Calculated properties

## CF adsorbed on α-cristobalite SiO2(101) with 4.9 × 10¹⁴ single silanols per cm², coverage 0.61 per nm², reacted: CHOF (with OH from the surface, on Si)
HSE06-D3//r2SCAN+rVV10 results
remark: the same calculation in r2SCAN+rVV10 missed its lab check; other products may be lower
reactive adsorption energy relative to the gas-phase molecule (negative = exothermic): -2.12 eV